Q: What does HISS+SOC give for AlRhF6 (space group R-3) (remark: doubtful: it includes the strain energy of another functional's geometry)?
A: The mixing enthalpy with respect to R-3c RhF3 and R-3c AlF3 is 18.61 meV/atom.